| Formula | Space group | Case | Method | Result |
|---|---|---|---|---|
| 4H-CSi | P6_3mc | Mn incorporated on the Si sublattice (Mn_Si), 4H polytype, charge -1, spin 2, on the quasi-cubic site of Si, about Cs symmetry, nucleus: Si with 4 C at 1.87 to 1.90 Å, 3.05 Å from the atom with the most spin | HSE | net spin on the atom (in its Voronoi cell) 0.004 electrons; net s spin on the atom (in its PAW sphere) 0.003 electrons; net p spin on the atom (in its PAW sphere) 0.003 electrons; net d spin on the atom (in its PAW sphere) -0.001 electrons |
| rutile O2Ti | - | H at an interstitial site (H_i), charge 0, spin 1/2, about C1 symmetry, nucleus: Ti with 6 O at 1.97 to 2.12 Å, with the most spin | r2SCAN on HSE06 geometries | net spin on the atom (in its Voronoi cell) 0.513 electrons |